Computed values

compound & symmetry & case & theory & remark & energy of substitution [eV] \\
\hline
InGa4P4As & Cm & Sn substituting for Ga (site 3 of 4), 1 in 12 & r2SCAN+rVV10 & - & 2.0 \\
orthorhombic Ru₃PtAl₄ & Pmmm, no. 47 & Cd-on-Al substitution (next to 6 Al and 8 Ru), 1-in-16 replacement & PET-MAD-S 1.6 (machine-learned potential) & - & 2.9 \\
triclinic Sn₂SiGe₃ & P1, no. 1 & Sb-on-Ge substitution (site 3 of 6), 1-in-12 replacement & LDA & doubtful: it includes the strain energy of another functional's geometry & 0.5 \\
monoclinic BaAuSbTe₃ & P2₁/m, no. 11 & As-on-Te substitution (next to 1 Au and 2 Sb), 1-in-12 replacement & HSE06 & - & 0.8 \\
Sc4S3 & Cmmm & Te substituting for S (site 1 of 2), 1 in 12 & r2SCAN & - & 2.4 \\
epsilon-FeSi-type NiSi & - & Fe-on-Ni substitution, 1-in-16 replacement & r2SCAN & - & -0.3 \\
Na2MnSiO4 & Pc & Li substituting for Na (site 1 of 2), 1 in 8 & PBEsol & - & -0.4 \\
monoclinic ZrTiGe₂O₈ & P2, no. 3 & Si-on-Ge substitution (site 1 of 2), 1-in-4 replacement & TM & doubtful: it includes the strain energy of another functional's geometry & -2.9 \\
monoclinic In₈As₅Sb₃ & Pm, no. 6 & Ga-on-In substitution (site 8 of 8), 1-in-16 replacement & SevenNet-0+D3(BJ) (machine-learned potential) & - & -0.2 \\
c-Hf₃N₄ & - & Rh-on-Hf substitution, 1-in-12 replacement & r2SCAN+rVV10 & - & 7.1 \\
hexagonal YRh₄Ga₆ & P-6m2, no. 187 & Fe-on-Rh substitution (10-fold site), 1-in-12 replacement & HSE06 & doubtful: a missing or small moment may come from starting with too little spin, or none & 3.5 \\
Sr2MnNi3Ge4 & C222 & Fe substituting for Ni (5-fold site), 1 in 9 & WC & doubtful: it includes the strain energy of another functional's geometry & 1.1 \\
trigonal PdAuNiSn₂ & P3m1, no. 156 & Bi-on-Sn substitution (next to 3 Ni and 3 Pd), 1-in-12 replacement & r2SCAN & - & 0.9 \\
CsCl-type CoGa & - & Pb-on-Ga substitution, 1-in-16 replacement & SevenNet-l3i5 (machine-learned potential) & - & 2.4 \\
trigonal TlSnGaF₆ & P3, no. 143 & Pb-on-Sn substitution, 1-in-6 replacement & r2SCAN & - & -0.7 \\
Sr2Ag4BiSb3 & P-4m2 & Ge substituting for Sb (4-fold site), 1 in 12 & PET-MAD-S 1.6 (machine-learned potential) & - & 0.4 \\
trigonal CaMn₂I₆ & P-31m, no. 162 & S-on-I substitution, 1-in-18 replacement & r2SCAN+rVV10 & - & 1.3 \\
triclinic TeI₄ & P-1, no. 2 & Cl-on-I substitution (1-fold site), 1-in-24 replacement & r2SCAN+D3(BJ) & doubtful: it includes the strain energy of another functional's geometry & -0.4 \\
triclinic MoReSn₂S₈ & P1, no. 1 & Ge-on-Sn substitution (site 1 of 2), 1-in-6 replacement & optB88-vdW & doubtful: it includes the strain energy of another functional's geometry & 0.2 \\
Ca3Ni2Sn4 & C2/m & Al substituting for Sn (9-fold site), 1 in 16 & r2SCAN+rVV10 & - & 0.4 \\
Pd2InSb & P-6m2 & Mg substituting for In, 1 in 8 & PBEsol & doubtful & -0.1 \\
B-type Y₂O₃ & - & As-on-O substitution (site 5 of 5), 1-in-18 replacement & PBEsol & - & 7.5 \\
cinnabar-type HgSe & P3221 & Cl substituting for Se, 1 in 12 & MACE-MPA-0+D3(BJ) (machine-learned potential) & - & -0.9 \\
HfW4O12 & I4/mmm & Mo substituting for W, 1 in 16 & PBEsol & - & 0.2 \\